First-principles data

At the PBEsol ΔSCF on r2SCAN+rVV10 geometries level, a surface Ti atom (bonded to 5 O, and to N of the adsorbate; 1.6 Å below the adsorbate-free surface's top heavy atom) beside intact adsorbed BuNH2 on hydroxylated anatase TiO2(001), with 4.7 terminal OH per nm² (coverage 0.78 per nm²) (remark: the real surface's full reconstruction is left out; at best metastable, as a reacted form is lower; less sure for a transition metal in a compound) shows a Ti 2p3/2 binding energy shift relative to the substrate peak of -0.12 eV.

According to PBEsol ΔSCF on r2SCAN+rVV10 geometries, a surface Ti atom (bonded to 5 N, and to C of the adsorbate; 0.1 Å below the adsorbate-free surface's top heavy atom) beside intact adsorbed CF2 on clean TiN(100) slab (adsorbed at an areal density of 0.86/nm²) (remark: its lab check passed, but had no case like this) has a Ti 2p3/2 binding energy shift relative to the substrate peak of 0.03 eV.